diamond cubic Si in Fd-3m, interstitial Fe next to interstitial H, charge +1, Cs symmetry / r²SCAN / mean H–Si distance over 2 neighbors of the defect H atom in a 64-site cell with one k-point 1.660 Å / total magnetic moment (spin contribution) 2 μ_B